HSE06 on r2SCAN geometries run on amorphous InGaZnO4, O atom (bonded to 1 In and 2 Ga; 2.56 Å from the defect) at interstitial H (charge +1; as a hydroxyl; nearest metals Ga at 2.4 Å, Ga at 2.6 Å, In at 2.7 Å, In at 2.8 Å and In at 2.8 Å) (remark: such values missed their lab check; a learned potential made the glass) finished: ¹⁷O quadrupolar coupling constant C_Q = 6.08 MHz